First-principles data

transition-state theory on r²SCAN+rVV10 gives a single Co adatom on two layers of pseudomorphic Nb on Mo(110) (remark: not checked against measurements; functionals disagree on its spin; the added element's arrangement is assumed) a rate per path of hopping in the easiest direction (25 °C) of 6.6e+07 s⁻¹, a rate per path of hopping in the easiest direction (100 °C) of 4.9e+08 s⁻¹, a rate per path of hopping in the easiest direction (250 °C) of 4.8e+09 s⁻¹ and a rate per path of hopping in the easiest direction (400 °C) of 1.7e+10 s⁻¹.
PBEsol ΔSCF on r²SCAN geometries gives a H_i-N_Se pair in zinc-blende ZnSe (F-43m) (charge 0, atom: N with 1 H at 1.03 Å and 3 Zn at 1.98 to 1.99 Å, part of the defect) (remark: such values missed their lab check) a core-level N 1s binding-energy shift (relative to N on Se's site at charge -1) of 0.94 eV.
ωB97M-V//ωB97X-D3(BJ) predicts that gaseous Cu(nacnac)(CNMe) (name: (N,N'-dimethyl-2,4-pentanediiminato)(methyl isocyanide)copper) (remark: not checked against measurements) has a vertical ionization energy of 6.15 eV and an adiabatic ionization energy of 6.02 eV.
HSE06 ΔSCF on r²SCAN+rVV10 geometries predicts that a surface In atom (bonded to 3 P, and to O of the adsorbate; 0.2 Å below the adsorbate-free surface's top heavy atom) beside the adsorbed product of the step H2O → OH* + H* (H2O dissociates at a bond to H) on clean (110) surface of InP (coverage 0.68 per nm²) (remark: its lab check passed, but had no case like this; its calibration, in a metal, may not carry over; the product may have lower forms) has a core-level In 3d5/2 binding energy (from the vacuum level of the adsorbate-free surface, calibrated to one measured line) of 448.85 eV.
harmonic transition-state theory on optB88-vdW//rev-vdW-DF2 gives SiF4* → SiF3* + F* on Ir(100) (remark: the same calculation in rev-vdW-DF2 missed its lab check on barriers) a log10 of the forward rate constant in s⁻¹ (200 °C) of 3.0, a log10 of the forward rate constant in s⁻¹ (300 °C) of 4.5, a log10 of the forward rate constant in s⁻¹ (400 °C) of 5.6, a log10 of the backward rate constant in s⁻¹ (300 °C, per site at unit coverages) of 6.5 and a log10 of the reaction probability per collision from the gas (300 °C) of -8.0.
rev-vdW-DF2 predicts that an ordered monolayer of the phosphonic acid C11H25O3P (R-PO(OH)2 → RPO3H* + ½ H2, R = undecyl) on pristine Ag(111) (4.63 molecules per nm², 1 per cell) has a number of gauche bonds in the tails of 0 per cell, a mean number of bonds to the surface of 3 per molecule and a mean bond length from the molecule's O to the surface's Ag of 2.40 Å.
GGA-PBEsol predicts that the band of the symmetric Ru-C stretch of CH2 bonded to C and two Ru (mixed with the skeletal bend at CH2 bonded to C and two Ru; one mode per cell) at the reacting site after the step ZnEt2 → ZnEt* + Et* on Ru(0001), with a quarter layer of O in hcp hollows (2×2) (1.0 nm² cell) (remark: the product may have lower forms) has a mean length of the stretching bonds of 2.171 Å.
r²SCAN+rVV10 predicts that a short-circuited Ru(0001)/Hf0.5Zr0.5O2(111)/Ru(0001) capacitor with a polar Pca2_1 film (6 cation planes thick, ordered alloy, hcp Ru strained to fit the film, abrupt single-domain model, polarization counted from cubic fluorite, with Al in place of the metal of the electrode's first plane at its top interface, polarized toward the top interface, planes counted from the interface that the polarization points away from) (remark: not checked against measurements) has an out-of-plane polar cation-anion offset in cation plane 1 of 0.13 Å, an out-of-plane polar cation-anion offset in cation plane 2 of 0.16 Å, an out-of-plane polar cation-anion offset in cation plane 3 of 0.16 Å, an out-of-plane polar cation-anion offset in cation plane 4 of 0.16 Å, an out-of-plane polar cation-anion offset in cation plane 5 of 0.15 Å and an out-of-plane polar cation-anion offset in cation plane 6 of 0.15 Å.
RPBE//r²SCAN+rVV10 gives the reaction GeCl3* + H* → GeCl2* + HCl(g) (elimination from an adsorbed fragment; the group's Cl leaves with the other site's H) at two bonded surface atoms (Si-GeCl3 and Si-H) on otherwise hydrogen-terminated Si(110) surface (1.25 nm² cell) (remark: not checked against measurements) a reaction energy (to the separated products) of 1.58 eV, a reaction energy (to the adsorbed products, before desorption) of 1.72 eV and a desorption energy of the gaseous product of -0.14 eV.
rev-vdW-DF2 predicts that an ordered monolayer of C6H6O (R-OH → RO* + H*, R = phenyl, H* on a surface anion) on bare (10-10) surface of AlN (2.59 molecules per nm², 2 per cell) (remark: this kind of calculation missed its lab check) has a monolayer thickness (from the uncoated surface's top atom to the molecules', not counting H) of 3.7 Å.
HSE06 hybrid DFT predicts that a Si atom (bonded to 1 H at 1.45 Å, 1 O at 1.66 Å and 2 Si at 2.34 to 2.36 Å; bonded to the added H; 0.7 Å into the Si from the interface) at a regular Si-Si bond with added 2 H (charge 0; 1.2 Å into the amorphous SiO2 from the interface) in a stack of Si(001)–SiO2 interface (remark: one small model of the interface) has an intrinsic-atomic-orbital (IAO) charge of Si (ground state) of 0.70 e.
r2SCAN meta-GGA gives a Zn atom (bonded to 4 O; 3.84 Å from the defect) at interstitial H (charge -1; as a hydroxyl; nearest metals Ga at 2.4 Å, Zn at 2.6 Å, In at 3.0 Å, Ga at 3.1 Å and Ga at 3.5 Å) in amorphous oxide with a metal composition of In:Ga:Zn = 1:2:1 (remark: not checked against measurements; a learned potential made the glass; it may ionize in a larger cell; metals trap two of the electrons, and in HSE06 such forms are almost never as stable as charge +1; without the cell's charged background, about 0.2 eV higher per unit of positive charge; with the core hole its sign may differ) an initial-state Zn 1s binding-energy shift (relative to its element's mean in the defect-free film) of -0.77 eV and an initial-state Zn 1s binding-energy shift (relative to the same atom without the defect) of -0.56 eV.
r²SCAN+rVV10 with HSE06 band edges gives Pt_Sb in BiSbTe3 (P2/m) (an ordered alloy) (remark: a further charge may be stable; this method missed its lab check) a highest stable charge of 1 e and a lowest stable charge of -1 e.
DD-RSH-CAM predicts that interstitial Ar in InAl3P4 (P-43m) (an ordered alloy) has a distance from the Ar atom to its nearest neighbour, Al (charge +2) of 2.47 Å and a distance from the Ar atom to its nearest neighbour, Al (charge 0) of 2.55 Å.
r²SCAN-D4//ωB97X-D3(BJ) gives the gas-phase proton-transfer reaction Rh(CH2CHCH2)3 + CH3SH → Rh(CH2CHCH2)2(CH3S) + CH3CHCH2 (remark: the same calculation in ωB97M-V missed its lab check on transition metals' reaction enthalpies) a reaction enthalpy at 298 K of -20.6 kJ/mol.
PBEsol on HSE06 geometries gives a W_Hf-Ba_Hf pair in m-HfO2 (charge +1, spin 1/2, about C1 symmetry, nucleus: W with 7 O at 1.79 to 2.25 Å, part of the defect, 4.68 Å from the atom with the most spin) (remark: transition-metal guests' couplings missed their lab check; a lower, rearranged state exists; the isotropic part lacks core polarization) an axial ¹⁸³W hyperfine coupling b (A∥ = a + 2b) of 0.03 MHz.
LAK on r²SCAN geometries gives an O atom (bonded to 3 In and 1 Zn; 2.93 Å from the defect) at an O vacancy holding two H (charge 0; as two H on metals; the missing O was bonded to 2 In and 1 Ga; nearest metals In at 1.8 Å, Ga at 2.0 Å, In at 2.9 Å, Zn at 3.1 Å and In at 3.3 Å) in amorphous oxide with a metal composition of In:Ga:Zn = 3:1:1 (remark: such values missed their lab check; a learned potential made the glass; includes a lasting rearrangement of the glass) a quadrupole coupling C_Q of ¹⁷O of -3.53 MHz.
HSE06 hybrid DFT gives a Sc_Zr-Cl_O pair in monoclinic ZrO2 (P2_1/c) (charge +1, spin 1/2, on the O site with 3 Zr at a mean 2.09 Å, about C1 symmetry, nucleus: Zr with 7 O at 2.06 to 2.26 Å, 2.26 Å from the atom with the most spin) (remark: this charge is never the stable one; the isotropic part is numerically unsure by about 3 MHz; the isotropic part lacks core polarization) a principal ⁹¹Zr hyperfine value (smallest in size) of 6.76 MHz, a principal ⁹¹Zr hyperfine value (middle in size) of 6.94 MHz and a principal ⁹¹Zr hyperfine value (largest in size) of 7.99 MHz.
DD-PBE0 on HSE06 geometries gives Ru on Al's site in alpha-Al2O3 (R-3c) (charge +2, spin 3/2, about C3 symmetry, nucleus: Ru with 6 O at 1.89 to 1.96 Å, part of the defect and with the most spin) (remark: transition-metal guests' couplings missed their lab check; the orbital term is left out, and may be large) an isotropic ¹⁰¹Ru hyperfine coupling a of 78.0 MHz and an axial ¹⁰¹Ru hyperfine coupling b (A∥ = a + 2b) of -0.25 MHz.
r2SCAN meta-GGA predicts that an O atom (bonded to 3 Ga; 3.65 Å from the defect) (the higher in shift of 2 such) at an O vacancy holding two H (charge +2; as one H on metal and a hydroxyl; the missing O was bonded to 2 Ga and 1 Zn; nearest metals Ga at 1.9 Å, Ga at 2.2 Å, Zn at 2.6 Å, Ga at 3.0 Å and Ga at 3.6 Å) in amorphous oxide with a metal composition of In:Ga:Zn = 1:4:1 (remark: not checked against measurements; a learned potential made the glass; without the cell's charged background, about 0.2 eV higher per unit of positive charge; with the core hole its sign may differ) has an initial-state O 1s binding-energy shift (relative to its element's mean in the defect-free film) of 0.73 eV and an initial-state O 1s binding-energy shift (relative to the same atom without the defect) of 0.17 eV.
r²SCAN-D4//ωB97X-D3(BJ) predicts that the gas-phase ion-pair formation e⁻ + HfF(NMe2)3 → HfF(NMe2)2⁻ + NMe2⁺ (rearranged) + e⁻ (remark: not checked against measurements) has a thermochemical threshold energy at 0 K of 9.58 eV.
DD-r²SCAN predicts that a v_Si-Sb_Si pair in zinc-blende SiGe (an ordered alloy, net spin 1 μB at charge 0 and 2 μB at charge -1) (remark: the same atoms are lower as another defect; the spin is unsure; such barriers missed their lab check, and real ones can be far lower) has a Marcus capture barrier (electron capture at charge 0) of 0.78 eV and a Marcus capture barrier (hole capture at charge -1) of 0.32 eV.
r²SCAN+rVV10 predicts that an O atom (bonded to 2 Ge of the surface) of reacted N2O (split into N2 (with no bond to the surface) and O (on Ge)) on Ge(100)-2×1 surface saturated with H–Ge–Ge–OH dimers, all oriented the same way within a row (coverage 0.78 per nm²) (remark: other products may be lower) has a bond length O-Ge (to the surface) of 1.79 Å and a height above the adsorbate-free surface's top heavy atom of -0.8 Å.
r²SCAN + transition-state theory with a kT/h prefactor predicts that a near-interface Si dangling bond backed by three O, SiO2 on Si0.75Ge0.25(110) strained to Si (4.3 Å into the amorphous SiO2 from interface 2, total charge 0, reaction: Si-F + H2O → Si-OH + HF) (remark: one path at one site in one model; not checked against measurements) has a log10 of the zero-point-corrected forward rate per second (at 125 °C) of -1.9, a log10 of the zero-point-corrected forward rate per second (at 400 °C) of 4.4, a log10 of the zero-point-corrected reverse rate per second (at 125 °C) of 4.7 and a log10 of the zero-point-corrected reverse rate per second (at 400 °C) of 8.3.
LAK on r²SCAN geometries predicts that a Zn atom (bonded to 4 O; 3.70 Å from the defect) at interstitial H (charge +1; as a hydroxyl; nearest metals Zn at 2.3 Å, Zn at 2.3 Å, Zn at 2.5 Å, Zn at 2.6 Å and Zn at 2.6 Å) in amorphous Ga-Zn-O with Ga:Zn = 1:5 (remark: such values missed their lab check; a learned potential made the glass) has a quadrupole coupling C_Q of ⁶⁷Zn of 21.0 MHz.
ωB97M-V/SMD//B3LYP-D4 gives acid hydrolysis of the Si-C bond of Si(OH)3-CH2F by H3O⁺ in water (cluster model of an as-deposited or plasma-treated low-k film) (3 further explicit waters, etchant at 1 mol/L, an alternative to the lowest path found, associative path) (remark: this method missed its lab check; probably too high, as the hydronium must stay beside the bond) a Gibbs energy barrier at 25 °C (largest rise from the reactants or any minimum reached first) of 193.2 kJ/mol.
r2SCAN meta-GGA predicts that interstitial hydrogen in amorphous indium silicon zinc oxide (In:Si:Zn = 3:1:2) (145-atom sample no. 5, Fermi level at the conduction band minimum, against ½H2) (remark: a learned potential made the glass; not checked against measurements) has a formation energy at the most stable site (charge +1) of -1.34 eV and a formation energy at the most stable site (charge -1, counting only the hydride at -1) of 0.53 eV.
GGA-PBEsol predicts that Mn diffusion along the Cu(111)/Al-terminated α-Al2O3(0001) coincidence interface (matched at 13:4 surface cells, rotated by 13.9°, Al2O3 strained by -4.2% and -4.2%) (remark: the same calculation in r2SCAN missed its lab check; an idealized interface; the cell's two interfaces act on each other across the thin layer) has an energy of the substitutional Mn above the most stable state of Mn there of 0.00 eV and an energy of the Mn interstitial or interstitialcy above the most stable state of Mn there of 0.66 eV.
r2SCAN meta-GGA predicts that an O atom (bonded to 3 In; to 4 In without the defect; 2.77 Å from the defect) at an O vacancy (charge +2; the missing O was bonded to 4 In; nearest metals In at 2.4 Å, In at 2.4 Å, In at 2.6 Å, In at 2.7 Å and In at 3.6 Å) in amorphous In-Zn-O with In:Zn = 5:1 (remark: not checked against measurements; a learned potential made the glass; without the cell's charged background, about 0.2 eV higher per unit of positive charge; with the core hole its sign may differ) has an initial-state O 1s binding-energy shift (relative to its element's mean in the defect-free film) of 0.10 eV and an initial-state O 1s binding-energy shift (relative to the same atom without the defect) of 0.33 eV.
r2SCAN meta-GGA predicts that an O atom (bonded to 1 Ga and 2 Zn; to 2 Ga and 2 Zn without the defect; 1.90 Å from the defect) at an O vacancy (charge +2; the missing O was bonded to 2 Ga and 1 Zn; nearest metals Ga at 1.9 Å, Zn at 2.0 Å, Ga at 2.7 Å, Ga at 3.3 Å and Zn at 3.4 Å) in amorphous Ga-Zn-O with Ga:Zn = 1:1 (remark: such values missed their lab check; a learned potential made the glass) has a quadrupole coupling C_Q of ¹⁷O of 2.74 MHz and a field-gradient asymmetry η of 0.86.
optB88-vdW//rev-vdW-DF2 gives Co(CH2CHCH2)(CO)3 on Si-precovered (16.1 nm⁻²), Si-terminated CoSi2(111) (1.49 nm² cell) (remark: the same calculation in rev-vdW-DF2 missed its lab check on clean surfaces; it binds differently on the clean surface) a change in adsorption energy from the clean surface (positive if weaker) of -0.36 eV.
r²SCAN-D4//ωB97X-D3(BJ) gives the gas-phase dissociative electron attachment e⁻ + Co(CO)(NO)(PMe3) → Co(CO)(PMe3) + NO⁻ (remark: not checked against measurements) a thermochemical threshold energy at 0 K of 2.28 eV.